Simulation summary

Calculations on the cleavage of the Si–O bond by aqueous HF2⁻ in the SiF3-OSi(OH)3 cluster model of SiO2 (4 further explicit waters, etchant at 1 mol/L, associative path) with PBE0-D3(BJ)/SMD//B3LYP-D4 (remark: this method missed its lab check; in ωB97M-V/SMD it lies below a neighboring minimum, so is no barrier from that side) yield a Gibbs energy of the first transition state relative to the separated reactants (Si-F forms and H transfer, 25 °C) of 4.8 kJ/mol and a Gibbs energy of the third transition state relative to the separated reactants (H transfer, 25 °C) of -34.6 kJ/mol.
With PBE0-D3(BJ)/SMD//B3LYP-D4, we obtain for the Ge-Ge bond of the germanium cluster model GeH(OH)2-GeH3 undergoing oxidation by H2O2 plus NH3 in aqueous solution (3 further explicit waters, etchant at 1 mol/L, its parts already together, multistep oxidation) (remark: this method missed its lab check; in ωB97M-V/SMD it lies below a neighboring minimum, so is no barrier from that side) a Gibbs energy of the first transition state relative to the separated reactants (Ge-O forms and H transfer, 25 °C) of 36.7 kJ/mol.
With ωB97M-V/C-PCM//B3LYP-D4, we obtain for the aqueous cleavage of the Ge-Ge bond of Ge(OH)-Ge at a corner of a ten-atom cage cut from germanium and capped with H, as on a (111) face (a cluster model of germanium) by F⁻ (3 further explicit waters, etchant at 1 mol/L, direct path with no adduct) (remark: this method missed its lab check; no saddle was found, so a constrained structure stands in for it) a Gibbs energy of the first transition state relative to the separated reactants (Ge-F forms and Ge-Ge breaks, 25 °C) of 94.0 kJ/mol.
Calculations on H2O2-mediated oxidation of the SiGe model compound Si(GeH3)(SiH3)2–H at the Si–H bond in water (3 further explicit waters, etchant at 1 mol/L, multistep oxidation) with r²SCAN-D4/SMD//B3LYP-D4 (remark: this method missed its lab check; in ωB97M-V/SMD it lies below a neighboring minimum, so is no barrier from that side) yield a Gibbs energy of the first transition state relative to the separated reactants (Si-O forms and 2 H transfers, 25 °C) of 85.7 kJ/mol.
Calculations on the oxidative attack of aqueous HO2⁻ on the Si–Ge bond of the SiF3–Ge(SiH3)3 cluster model of SiGe (3 further explicit waters, etchant at 1 mol/L, multistep oxidation) with LC-ωPBE-D3(BJ)/SMD//B3LYP-D4 (remark: this method missed its lab check; no saddle was found, so a constrained structure stands in for it) yield a Gibbs energy of the first transition state relative to the separated reactants (Si-O forms, 25 °C) of 22.7 kJ/mol.
With ωB97M-V/C-PCM//B3LYP-D4, we obtain for the oxidative attack of peracetic acid on the Ge–Si bond of Ge(GeH3)(SiH3)(OH)–SiH3 (a cluster mimicking SiGe) in aqueous medium (3 further explicit waters, etchant at 1 mol/L, multistep oxidation) (remark: this method missed its lab check; the vibrations don't confirm a saddle) a Gibbs energy of the first transition state relative to the separated reactants (Si-O forms, 25 °C) of 81.4 kJ/mol.
With ωB97M-V/C-PCM//B3LYP-D4, we obtain for the cleavage of the Al–N bond by aqueous H2PO4⁻ in the Al(OH)2(H2O)-NHAl(OH)2(H2O) cluster model of AlN (3 further explicit waters, etchant at 1 mol/L, a path on which the metal first binds the new group) (remark: this method missed its lab check; includes the metal's uptake of water; the metal may hold too few waters; forms with a further bridge, which can be much lower, were left out) a Gibbs energy of the first transition state relative to the separated reactants (Al-O forms, 25 °C) of -12.2 kJ/mol.
Calculations on the aqueous oxidation of the In-N bond of InCl2(H2O)-NH2 (a cluster model of InN) by Br2 (3 further explicit waters, etchant at 1 mol/L, multistep oxidation) with PBE0-D3(BJ)/SMD//B3LYP-D4 (remark: this method missed its lab check; no saddle was found, so a constrained structure stands in for it; includes the metal's uptake of water; the metal may hold too few waters) yield a Gibbs energy of the first transition state relative to the separated reactants (N-Br forms, 25 °C) of 71.3 kJ/mol and a Gibbs energy of the second transition state relative to the separated reactants (Br-Br breaks, 25 °C) of 21.6 kJ/mol.